Simulation summary

According to DFT (LDA), Sn substituting for Ga (site 1 of 2) in BaGa2O4 (space group Cc) (1 in 8) (remark: doubtful: it includes the strain energy of another functional's geometry) has a substitution energy E_sub of 1.63 eV.
At the WC level, Al substituting for Zn (4-fold site) in LaZn3N3 (space group P63/mmc) (1 in 18) (remark: doubtful: it includes the strain energy of another functional's geometry) shows a substitution energy E_sub of -1.44 eV.
According to DFT-HSE06, magnesium substituting for indium (Mg_{In}) in intermetallic Ag5In (space group R3m) (1 in 4) (remark: doubtful) has a substitution energy E_sub of -0.57 eV.
According to SevenNet-0 (machine-learned potential), copper substituting for nickel (Cu_{Ni}) in intermetallic RuCo2NiAl4 (space group C2) (1 in 4) has a substitution energy E_sub of 0.83 eV.
According to AM05, lithium substituting for molybdenum (Li_{Mo}) in intermetallic MoAl5 (space group R-3c) (1 in 8) (remark: doubtful: it includes the strain energy of another functional's geometry) has a substitution energy E_sub of 2.06 eV.
At the PET-OMAD-S (machine-learned potential) level, Cd substituting for Zn (next to 3 In and 6 La) in LaZnIn (space group P31m) (1 in 9) shows a substitution energy E_sub of 0.16 eV.
According to r2SCAN+rVV10, sodium substituting for molybdenum (Na_{Mo}) (site 2 of 2) in alpha-NiMoO4 (1 in 4) (remark: doubtful: it includes the strain energy of another functional's geometry) has a substitution energy E_sub of 8.68 eV.
According to PET-MAD-S 1.6 (machine-learned potential), aluminum substituting for boron (Al_{B}) in hR24-WB3 (1 in 24) has a substitution energy E_sub of 3.97 eV.
At the BLYP level, zirconium substituting for tantalum (Zr_{Ta}) in HfTa2Nb3N6 (hafnium tantalum niobium nitride) (space group P-6m2) (1 in 8) (remark: doubtful: it includes the strain energy of another functional's geometry) shows a substitution energy E_sub of -1.14 eV.
According to DFT-r2SCAN, selenium substituting for antimony (Se_{Sb}) in LiMnSb (lithium manganese antimonide) (space group P4/nmm) (1 in 8) has a substitution energy E_sub of -0.41 eV.
According to DFT-PBEsol, W substituting for Pu in PuH2 (space group Fm-3m) (1 in 8) (remark: not the ground state) has a substitution energy E_sub of 2.07 eV.
According to DFT (LDA), magnesium substituting for zinc (Mg_{Zn}) in intermetallic HfCuZn (space group P31m) (1 in 9) (remark: doubtful: it includes the strain energy of another functional's geometry) has a substitution energy E_sub of 0.78 eV.
At the MACE-MPA-0 (machine-learned potential) level, Nb substituting for W (next to 6 Te) in W2Mo2STe7 (space group P3m1) (1 in 6) (remark: doubtful: it includes the strain energy of another functional's geometry) shows a substitution energy E_sub of -1.05 eV.
According to DFT-PBEsol, sulfur substituting for selenium (S_{Se}) (next to 3 Mg and 3 Sc) in MgScSe2 (magnesium scandium selenide) (space group P-3m1) (1 in 18) has a substitution energy E_sub of -0.41 eV.
According to DFT-PBEsol, lead substituting for silver (Pb_{Ag}) in Ag2GeS3 (space group Cm) (1 in 12) has a substitution energy E_sub of 0.26 eV.
According to PET-OMat-S (machine-learned potential), antimony substituting for selenium (Sb_{Se}) in K2Sc2Bi2Se (potassium scandium bismuth selenide) (space group I4/mmm) (1 in 5) has a substitution energy E_sub of 2.63 eV.
At the DFT-HSE06 level, silver substituting for copper (Ag_{Cu}) (site 3 of 4) in ordered Mg0.75Zn0.25Cu2 (space group Cm) (1 in 24) (remark: doubtful: it includes the strain energy of another functional's geometry) shows a substitution energy E_sub of 0.27 eV.
At the MACE-MPA-0 (machine-learned potential) level, indium substituting for tin (In_{Sn}) (site 3 of 3) in BaSn3S4 (barium tin sulfide) (space group Pm) (1 in 12) shows a substitution energy E_sub of 0.35 eV.
According to rVV10, tungsten substituting for silver (W_{Ag}) in AgNCO (space group P21/m) (1 in 8) has a substitution energy E_sub of 4.22 eV.
According to PET-OMat-S (machine-learned potential), scandium substituting for hafnium (Sc_{Hf}) in HfCoGe2 (hafnium cobalt germanide) (space group P4/nmm) (1 in 8) has a substitution energy E_sub of -0.15 eV.
At the GAM level, copper substituting for palladium (Cu_{Pd}) in intermetallic Hf2PdAg3 (space group P4mm) (1 in 4) (remark: doubtful: it includes the strain energy of another functional's geometry) shows a substitution energy E_sub of 1.16 eV.
At the PET-OMat-S (machine-learned potential) level, Co substituting for Pd in NbPdSi (space group Pnma) (1 in 8) shows a substitution energy E_sub of 0.16 eV.
According to optPBE-vdW, beryllium substituting for antimony (Be_{Sb}) (site 2 of 3) in SbTe (space group P-3m1) (1 in 18) has a substitution energy E_sub of 0.29 eV.
According to DFT-PBEsol, indium substituting for tin (In_{Sn}) in ZnSnAsSb (space group I212121) (1 in 8) has a substitution energy E_sub of -0.01 eV.
According to DFT-HSE06, cobalt substituting for tin (Co_{Sn}) in alpha-SnS (space group Pnma) (1 in 16) has a substitution energy E_sub of -0.02 eV.
According to DFT-PBEsol, Sn substituting for Mg in MgTi (space group P4/nmm) (1 in 18) has a substitution energy E_sub of -0.76 eV.
At the DFT (LDA) level, gold substituting for lead (Au_{Pb}) (site 1 of 2) in MgPb4S5 (magnesium lead sulfide) (space group C2/m) (1 in 12) (remark: doubtful: it includes the strain energy of another functional's geometry) shows a substitution energy E_sub of 2.49 eV.
At the DFT-HSE06 level, Y substituting for La in Mg2LaAg (space group F-43m) (1 in 8) shows a substitution energy E_sub of 0.22 eV.
According to OFR2, rhodium substituting for cobalt (Rh_{Co}) (site 1 of 2) in intermetallic Sc4FeCo3 (space group I4/mmm) (1 in 12) (remark: doubtful: it includes the strain energy of another functional's geometry) has a substitution energy E_sub of -1.23 eV.
According to PET-OMat-S (machine-learned potential), Zr substituting for La (next to 3 Rh) in La8Rh3Co (space group R-3m) (1 in 16) has a substitution energy E_sub of 0.75 eV.
At the r2SCAN+SOC level, strontium substituting for barium (Sr_{Ba}) in Ba2Ti5O9 (barium titanium oxide) (space group P4/mmm) (1 in 4) shows a substitution energy E_sub of -0.08 eV.
At the BLYP level, bismuth substituting for zirconium (Bi_{Zr}) in BaZrO3 (barium zirconium oxide) (space group Imma) (1 in 8) (remark: doubtful: it includes the strain energy of another functional's geometry) shows a substitution energy E_sub of 8.63 eV.